First-principles data

| Crystal | Symmetry | System | Functional | Remark | Result |
|---|---|---|---|---|---|
| thorium mononitride | - | thin film exposing the (001) face, film thickness ~13 Å | DFT (LDA) | - | electronic DOS in a window of about ±0.2 eV centered on the Fermi energy 0.421 states/eV per atom |
| InAuCuSb | P3m1 | - | DFT-PBEsol | - | electronic DOS in a window of about ±0.2 eV centered on the Fermi energy 0.330 states/eV per atom; ⟨v_F⟩ 9.700 10⁵ m/s |
| zirconium | - | thin film exposing the (111) face, approx. thickness 10 Å, Ti instead of the outermost Zr | WC | - | electronic DOS in a window of about ±0.2 eV centered on the Fermi energy 1.631 states/eV per atom; spin polarization near the Fermi level 19.82 %; highest spin moment of any atom 0.713 μB |
| rock salt tantalum carbide (110) | - | 9.5 Å thick film | revPBE | - | electronic DOS in a window of about ±0.2 eV centered on the Fermi energy 0.355 states/eV per atom |
| RuRhAl2 | P4/mmm | - | DFT-r2SCAN | - | electronic DOS in a window of about ±0.2 eV centered on the Fermi energy 0.362 states/eV per atom; ⟨v_F⟩ 6.128 10⁵ m/s |
| EuRh2As2 | I4/mmm | - | DFT-r2SCAN | - | electronic DOS in a window of about ±0.2 eV centered on the Fermi energy 0.721 states/eV per atom; spin polarization near the Fermi level 22.75 %; highest spin moment of any atom 6.470 μB |
| hafnium nitride | P63/mmc | - | DFT-PBEsol | - | electronic DOS in a window of about ±0.2 eV centered on the Fermi energy 0.254 states/eV per atom; ⟨v_F⟩ 5.106 10⁵ m/s |
| HfSnS4 | C2/m | - | DFT (LDA) | - | electronic DOS in a window of about ±0.2 eV centered on the Fermi energy 0.105 states/eV per atom |
| FeCo2 | P-3m1 | (0001) surface, 6.2 Å film | DFT-PBEsol | - | electronic DOS in a window of about ±0.2 eV centered on the Fermi energy 1.140 states/eV per atom; spin polarization near the Fermi level -72.59 %; highest spin moment of any atom 2.576 μB |
| BaMg2Tl (110) | Fm-3m | 8.1 Å thick film | DFT-PBEsol | doubtful | electronic DOS in a window of about ±0.2 eV centered on the Fermi energy 0.649 states/eV per atom |
| TiNbGe4 (110) | F222 | 8.6 Å thick film | DFT-r2SCAN | - | electronic DOS in a window of about ±0.2 eV centered on the Fermi energy 0.632 states/eV per atom |
| MnFeB2 | Pmc21 | - | DFT-PBEsol | - | electronic DOS in a window of about ±0.2 eV centered on the Fermi energy 0.497 states/eV per atom; spin polarization near the Fermi level -59.80 %; highest spin moment of any atom 1.688 μB |
| LaPd2Ge2 | I4/mmm | - | DFT-PBE | - | electronic DOS in a window of about ±0.2 eV centered on the Fermi energy 0.523 states/eV per atom |
| fluorite-type cobalt disilicide (311) | - | 9.6 Å thick film | revPBE | - | electronic DOS in a window of about ±0.2 eV centered on the Fermi energy 0.515 states/eV per atom |
| ordered W0.5Mo0.5Si2 | - | thin film exposing the (010) face, t_film ≈ 8 Å, surface ∥ parent {001}_tet, Ge replacing the outermost Si | PW91 | doubtful | electronic DOS in a window of about ±0.2 eV centered on the Fermi energy 0.570 states/eV per atom |
| gamma′-TaCo3 (111) | - | 6.2 Å thick film | WC | - | electronic DOS in a window of about ±0.2 eV centered on the Fermi energy 1.750 states/eV per atom |
| TiVSi4 (010) | Amm2 | 3.5 Å thick film | DFT-PBEsol | - | electronic DOS in a window of about ±0.2 eV centered on the Fermi energy 1.207 states/eV per atom |
| TiNbO4 (100) | I-4m2 | 3.9 Å thick film | DFT-PBE | - | electronic DOS in a window of about ±0.2 eV centered on the Fermi energy 0.442 states/eV per atom; highest spin moment of any atom 0.000 μB |
| NiCoB2 | P21/m | - | r2SCAN+rVV10 | - | electronic DOS in a window of about ±0.2 eV centered on the Fermi energy 0.438 states/eV per atom |
| PdNiGe (100) | P4/nmm | 9.0 Å thick film | DFT-PBEsol | - | electronic DOS in a window of about ±0.2 eV centered on the Fermi energy 0.331 states/eV per atom |
| ordered PdGe0.5Si0.5 | P21/m | - | DFT-PBEsol | - | electronic DOS in a window of about ±0.2 eV centered on the Fermi energy 0.251 states/eV per atom |
| ordered ZrSe1.5Te0.5 | Cm | - | DFT-r2SCAN | doubtful | electronic DOS in a window of about ±0.2 eV centered on the Fermi energy 0.079 states/eV per atom |
| BaZrTe6 | Amm2 | 2D slab, layer count 1 | DFT (LDA) | - | electronic DOS in a window of about ±0.2 eV centered on the Fermi energy 0.402 states/eV per atom |
| ordered Hf0.5Zr0.5N | P-6m2 | - | DFT-PBE | - | electronic DOS in a window of about ±0.2 eV centered on the Fermi energy 0.260 states/eV per atom |
| Co2NiCu (100) | I4/mmm | 6.9 Å thick film | WC | - | electronic DOS in a window of about ±0.2 eV centered on the Fermi energy 1.328 states/eV per atom; spin polarization near the Fermi level -72.15 %; highest spin moment of any atom 1.844 μB |
| ordered Hf0.5Ti0.5Si2 (001) | C2/m | 21.7 Å thick film | DFT-r2SCAN | - | electronic DOS in a window of about ±0.2 eV centered on the Fermi energy 0.201 states/eV per atom |
| GeIn2Te4 | R-3m | sheet, 1 layer | r2SCAN+rVV10 | - | electronic DOS in a window of about ±0.2 eV centered on the Fermi energy 0.179 states/eV per atom |
| CaNi2Ge2 (100) | I4/mmm | 8.1 Å thick film | DFT-PBE | - | electronic DOS in a window of about ±0.2 eV centered on the Fermi energy 0.578 states/eV per atom |
| fcc indium (110) | - | 8.5 Å thick film | DFT-PBE | doubtful | electronic DOS in a window of about ±0.2 eV centered on the Fermi energy 0.445 states/eV per atom |
| Ba | Fm-3m | (111) surface, 10.7 Å film | MS2 | doubtful | electronic DOS in a window of about ±0.2 eV centered on the Fermi energy 2.060 states/eV per atom |
| rutile vanadium dioxide (100) | - | 11.4 Å thick film | PBE+U | doubtful | electronic DOS in a window of about ±0.2 eV centered on the Fermi energy 0.512 states/eV per atom |
| YB12 | Fm-3m | (001) surface, 7.5 Å film | DFT-r2SCAN | - | electronic DOS in a window of about ±0.2 eV centered on the Fermi energy 0.289 states/eV per atom |